Computed values

LuPdAu$_3$ (space group #8) was studied in HSE06, where its density of states within about 0.4 eV of the Fermi level equals 0.309 states/eV per atom.